| Formula | Space group | Case | Functional | Ru isomer shift relative to Ru metal [mm/s] | Nuclear quadrupole coupling constant of ruthenium [mm/s] | Electric field gradient V_zz at Ru [×10²¹ V/m²] | Ru quadrupolar asymmetry parameter η_Q |
|---|---|---|---|---|---|---|---|
| MnRu2As | Fm-3m | Mössbauer signal from 99Ru nuclei | r²SCAN | -0.59 | 0.09 | 1.11 | 0.00 |
| RuCuGa2 | P4/mmm | Mössbauer signal from 99Ru nuclei | r²SCAN | -0.61 | -0.07 | -0.89 | 0.00 |
| CaRu2C2 | Fddd | 99Ru Mössbauer spectrum | r²SCAN | -0.12 | 0.47 | 6.00 | 0.10 |
| La6CoRu | R-3 | Mössbauer signal from 99Ru nuclei | r²SCAN | 0.39 | 0.03 | 0.42 | 0.00 |